Calculated properties

The reaction BuNH2 → C4H10N* + H* (by N-H scission, opening one of the surface's Si-O bonds; BuNH2 = butylamine) on amorphous SiO2 with 4.1×10¹⁴ OH/cm² (1.45 nm² of surface per supercell) was studied in r²SCAN+rVV10 (remark: one patch of a glass that a learned potential made; the slab has a lower form), where its Bader charge of the reacting Si atom at the transition state equals 3.32 e, its Bader charge of the reacting O atom at the transition state equals -1.54 e, its Bader charge of the reacting N atom at the transition state equals -1.50 e and its Bader charge of the reacting H atom at the transition state equals 0.54 e.